According to MACE-MPA-0 (machine-learned potential), BaCa2Mg [P4mm] has a volume per atom of 42 Å^3/atom.